compound	symmetry	system	method	remark	result
In2Si2O7	C2/m	on the lattice of Y2Si2O7	PBEsol	-	mean NN distance 1.754 angstrom; avg. NN distance at the In site (6 neighbors) 2.240 angstrom
Ni₂BaAs₂	C2/m	+1.6% (001) biaxial strain, out-of-plane dimension fixed	PBEsol	-	mean NN distance 2.533 angstrom; shortest bond length from Ni to its first coordination sphere 2.319 angstrom; longest Ni–X distance (X = first-shell neighbor) 2.380 angstrom
Ti4Ni4GeSi3	Pm	+4.5% shear strain between [010] and [001]	PBEsol	-	mean NN distance 2.362 angstrom; shortest bond length from Ni to its first coordination sphere 2.247 angstrom; longest Ni–X distance (X = first-shell neighbor) 2.973 angstrom
WMoO6	Pc	+2.4% shear strain between [001] and [010]	r2SCAN	-	mean NN distance 1.787 angstrom; shortest bond length from O to its first coordination sphere 1.725 angstrom; longest O–X distance (X = first-shell neighbor) 1.917 angstrom
ordered Mg₀.₇₅Zn₀.₂₅O	C2/m	+2.25% shear deformation between [100] and [010]	PBEsol	-	mean NN distance 2.089 angstrom; shortest bond length from O to its first coordination sphere 2.084 angstrom; longest O–X distance (X = first-shell neighbor) 2.168 angstrom
cubic SrZrO3	Pm-3m	-	PBE	doubtful	mean NN distance 2.260 angstrom; avg. NN distance at the Zr site (6 neighbors) 2.087 angstrom
Hg₃Sr₃As₂P	P6̄	in the Ca₃Hg₃As₂P lattice	PBE	-	mean NN distance 2.984 angstrom; avg. NN distance at the Sr site (11 neighbors) 3.311 angstrom
VTi₆C₂N₅	R3m	+1.5% (0001) biaxial strain, out-of-plane dimension fixed	PBEsol	-	mean NN distance 2.113 angstrom; shortest bond length from V to its first coordination sphere 2.071 angstrom; longest V–X distance (X = first-shell neighbor) 2.115 angstrom
SnS	Fm3̄m	in the SnSe lattice	r2SCAN	-	mean NN distance 3.004 angstrom; avg. NN distance at the S site (6 neighbors) 3.004 angstrom
GaInY₂O₆	P6̄m2	in the Sc₂InGaO₆ lattice	PBEsol	-	mean NN distance 2.002 angstrom; avg. NN distance at the Y site (6 neighbors) 2.205 angstrom
PdReAs	P6̄2m	in the NiPdAs lattice	PBE	-	mean NN distance 2.473 angstrom; avg. NN distance at the Re site (13 neighbors) 2.782 angstrom
Hf₂N₂IBr	-	two-dimensional structure	PBE	-	mean NN distance 2.434 angstrom; thickness between the outermost atoms 6.767 angstrom; cell parameter a 3.679 angstrom; avg. NN distance at the I site (6 neighbors) 3.228 angstrom